First-principles data

Within PBEsol, In₃AsS₃ (Cm, No. 8) is found to have an E_f of -0.41 eV atom⁻¹.
CuCd2ScTe4 (Aem2) was studied in PET-OMAD-S (machine-learned potential), where its E_f equals -0.46 eV atom⁻¹.
H₄SnNBr₃ (R3, No. 146) was studied in PBEsol+D3(BJ) (remark: doubtful: it relaxed to a cell whose proportions differ from the given one's by over 8%), where its E_f equals -0.96 eV atom⁻¹.
Li2WF6 (P312) was studied in SCAN (remark: doubtful: it includes the strain energy of another functional's geometry), where its E_f equals -2.71 eV atom⁻¹.
MgZnO2 (R-3m) was studied in PBEsol+D3, where its E_f equals -2.26 eV atom⁻¹.
BaNa₂SiS₃Se (P1, No. 1) was studied in SCAN (remark: doubtful: it includes the strain energy of another functional's geometry), where its E_f equals -1.51 eV atom⁻¹.
barium iridium boride (BaIr₂B₂) (I4/mmm, No. 139) was studied in r²SCAN, where its E_f equals -0.61 eV atom⁻¹.
BaCa₂GaO₄F (I4/mcm, No. 140) was studied in HSE06, where its E_f equals -2.93 eV atom⁻¹.
gold gallium sulfide (AuGaS₂) (P4₂/m, No. 84) was studied in PET-OMat-S (machine-learned potential), where its E_f equals -0.47 eV atom⁻¹.
Nb₂VS₄Te₂ (P3m1, No. 156) was studied in rev-vdW-DF2, where its E_f equals -0.88 eV atom⁻¹.
RbKNaP (P63mc) was studied in PBEsol, where its E_f equals -0.25 eV atom⁻¹.
Within PBEsol, Hf₂SiGe (Pmc2₁, No. 26) is found to have an E_f of -0.80 eV atom⁻¹.
intermetallic WCu (Pmma, No. 51) was studied in HSE06, where its E_f equals 0.48 eV atom⁻¹.
Within PET-OMAD-S (machine-learned potential), intermetallic Sc₃RuIr₂Al₃ (P6̄2m, No. 189) is found to have an E_f of -0.80 eV atom⁻¹.
intermetallic Ni₄Au₂Ag₃ (C2/m, No. 12) was studied in PET-OMat-S (machine-learned potential), where its E_f equals 0.16 eV atom⁻¹.
CoNi2Cu2 (Imm2) was studied in r²SCAN, where its E_f equals 0.07 eV atom⁻¹.
intermetallic VGa (Cmcm, No. 63) was studied in PBEsol, where its E_f equals -0.17 eV atom⁻¹.
Within PET-OMat-S (machine-learned potential), Ta7Ir (Im-3m) is found to have an E_f of -0.22 eV atom⁻¹.
Within r2SCAN+SOC, AuHgGa2 (Cmcm) (remark: doubtful: it includes the strain energy of another functional's geometry) is found to have an E_f of -0.04 eV atom⁻¹.
NiCu4In3 (P3m1) was studied in PBEsol, where its E_f equals 0.28 eV atom⁻¹.
intermetallic BaMg₅Ga₂ (Immm, No. 71) was studied in PBEsol, where its E_f equals -0.24 eV atom⁻¹.
Within r2SCAN+rVV10, palladium platinum silicide (Pd₃Pt₃Si₈) (P2/m, No. 10) (remark: doubtful: it includes the strain energy of another functional's geometry) is found to have an E_f of -0.41 eV atom⁻¹.
Zn₂Mg₂SSe₃ (P3m1, No. 156) was studied in PET-OMAD-S (machine-learned potential), where its E_f equals -0.98 eV atom⁻¹.
copper manganese iodide (Cu₂MnI₄) (Fmm2, No. 42) was studied in MACE-MPA-0+D3(BJ) (machine-learned potential), where its E_f equals -0.50 eV atom⁻¹.
intermetallic Fe₂Mn₃Pd₄ (C2/m, No. 12) was studied in HSE06 (remark: not the ground state; doubtful: it includes the strain energy of another functional's geometry), where its E_f equals -0.32 eV atom⁻¹.
Within PET-OMat-S (machine-learned potential), intermetallic CoAu₂CuBi₂ (C2/m, No. 12) is found to have an E_f of 0.10 eV atom⁻¹.
intermetallic TaNbWRu₃ (P4mm, No. 99) was studied in revTPSS (remark: doubtful: it includes the strain energy of another functional's geometry), where its E_f equals -0.07 eV atom⁻¹.
Within r²SCAN, LuNi2Al5 (Immm) (remark: doubtful: it includes the strain energy of another functional's geometry) is found to have an E_f of -0.57 eV atom⁻¹.
Within PBEsol, silver copper thallium telluride (Ag₃CuTl₄Te₈) (P4̄, No. 81) is found to have an E_f of -0.06 eV atom⁻¹.
Ba3As2Si2 (Immm) was studied in PBEsol, where its E_f equals -0.66 eV atom⁻¹.
Within rev-vdW-DF2, VSnSe₃Te (Pm, No. 6) is found to have an E_f of -0.40 eV atom⁻¹.
Within PBEsol, barium iridium platinum oxide (Ba₂IrPtO₆) (P3̄m1, No. 164) is found to have an E_f of -1.62 eV atom⁻¹.